Q: What does DFT-r2SCAN give for SrAgZn2Al (space group Imm2)?
A: The average Bader volume per Sr atom is 19.5 Å^3, the average Bader volume per Ag atom is 28.0 Å^3, the average Bader volume per Zn atom is 21.0 Å^3 and the average Bader volume per Al atom is 16.1 Å^3.